Calculated properties

1. calcium magnesium cadmium oxide CaMg2CdO4 (Cmmm, orthorhombic), +3% biaxial strain in the (001) plane, other dimensions held: r²SCAN average ε_∞ 3.765, n_∞ (orientational average) 1.940